{"formula": "MnPtSe₂S₂", "sg": "P2/m", "xc": "r2SCAN", "remark": "not the ground state; doubtful: it includes the strain energy of another functional's geometry", "ΔEf [eV/atom]": -0.56}
{"formula": "In4AlN5", "sg": "Cm", "xc": "LDA", "remark": "doubtful: it includes the strain energy of another functional's geometry", "ΔEf [eV/atom]": -0.48}
{"formula": "CaY₂Cu", "sg": "P4/mmm", "xc": "LDA", "remark": "doubtful: it includes the strain energy of another functional's geometry", "ΔEf [eV/atom]": -0.01}
{"formula": "RbO8", "sg": "P-1", "xc": "LDA", "remark": "doubtful: it includes the strain energy of another functional's geometry", "ΔEf [eV/atom]": -0.71}
{"formula": "NbAuAl", "sg": "I4mm", "xc": "PBEsol", "ΔEf [eV/atom]": -0.33}
{"formula": "Hf₄SnC₂Se", "sg": "P6̄m2", "xc": "PET-OMat-S (machine-learned potential)", "ΔEf [eV/atom]": -1.00}
{"formula": "BaSr₃Pd", "sg": "Pm3̄m", "xc": "MS-B86bl", "remark": "doubtful: it includes the strain energy of another functional's geometry", "ΔEf [eV/atom]": -0.23}
{"formula": "CdGaSbTe", "sg": "R3m", "xc": "r2SCAN", "ΔEf [eV/atom]": -0.35}